Calculated properties

We ran PBEsol on cubic PbCsBr$_{3}$ (+1.8% shear strain between [110] and [001]) and found that its calculated smallest direct gap is 1.395 eV.
When Be5Zr (P6/mmm) is calculated with PBEsol, the calculated band gap is 0.00 eV.
We ran PBEsol on CaF2-type NiSi$_{2}$ (+5.4% shear strain between [001] and [110]) (remark: without LO-TO splitting) and found that its highest zone-center phonon frequency is 348 cm-1.
We ran r2SCAN on FePd (Pm$\bar{3}$m) (remark: not the ground state) and found that its density of states within about 0.2 eV of the Fermi level is 1.097 states/eV per atom, its mean Fermi velocity is 3.508 10⁵ m/s, its spin polarisation near the Fermi level is -72.49 % and its largest spin moment on one atom is 3.279 μB. Experimentally, FePd (CuAuI type, P4/mmm) has an ordered moment of 2.85 μB (for Fe).